Calculated properties

Calculations on Ti_W in free-standing monolayer 2H-WSe2 under 2% biaxial compressive strain with DFT-HSE06 (remark: not checked against measurements) yield a defect formation energy in the neutral charge state, with chemical potentials set by hcp Ti and bcc W of -0.46 eV. Calculations on gallium adatom on a free-standing trigonal-prismatic (2H) MoTe2 monolayer with DFT-HSE06 (remark: not checked against measurements) yield a formation energy for q = 0 with μ_Ga = E(bulk Ga) of 1.43 eV. Calculations on the F_S–V_S complex with the vacancy across the layer in free-standing monolayer 2H-WS2 with r2SCAN+rVV10 (remark: the same atoms are lower as another defect; not checked against measurements) yield a neutral-defect formation energy versus F2(g) and α-S of 2.62 eV. With r2SCAN+rVV10, we obtain for an adatom of F on the S face of free-standing Janus 2H-WSSe monolayer (remark: not checked against measurements) a formation energy for charge state q = 0, with F2 gas as the source of -0.51 eV. With r2SCAN+rVV10, we obtain for Ga on Sn's site in free-standing monolayer SnSe (puckered) (remark: a lower bound, as the guest's own compounds aren't counted; not checked against measurements) an E_form (neutral, Sn-rich, solid Ga reservoir) of 0.52 eV and an E_form (neutral, Se-rich, solid Ga reservoir) of -0.13 eV. Calculations on N-site Ag substitutional in a freestanding hexagonal BN sheet with r2SCAN+rVV10 (remark: not checked against measurements) yield a formation energy when neutral (from fcc Ag and N2 gas) of 8.95 eV. With DFT-HSE06, we obtain for S-substitutional Zn in freestanding ML 2H-MoS2 (remark: a lower bound, as the guest's own compounds aren't counted; not checked against measurements) a Mo-rich formation energy for charge state q = 0, with zinc supplied from its hcp metal of 1.84 eV and a S-rich formation energy for charge state q = 0, with zinc supplied from its hcp metal of 3.30 eV. With rev-vdW-DF2, we obtain for Sn-site As in free-standing 1T-SnSe2 single layer (remark: not checked against measurements) a neutral formation energy referenced to solid As and α-Sn of 1.35 eV.